Calculated properties

With PBEsol ΔSCF on r2SCAN+rVV10 geometries, we obtain for a surface O atom (bonded to 2 Hf, and to Hf of the adsorbate; accepting an H bond from O; 0.2 Å below the adsorbate-free surface's top heavy atom) beside intact adsorbed Hf(NMe2)4 on hydroxylated monoclinic HfO2(001), with 7.6 bridging OH per nm² (coverage 0.95 per nm²) (remark: its lab check passed, but had no case like this; at best metastable, as a reacted form is lower) an O 1s core ionization energy (relative to the vacuum level of the surface with no adsorbate, calibrated using one experimental peak) of 535.39 eV and an O 1s core-level shift with respect to the substrate line of -0.01 eV.